First-principles data

| compound | space group | theory | real part of the dielectric function at 633 nm | ε$_2$ at 633 nm |
|---|---|---|---|---|
| TiPd2Bi | P4/mmm | r²SCAN | -1.2 | 32 |
| Al1 Fe1 Pt2 | P4/mmm | r²SCAN | -5.3 | 24 |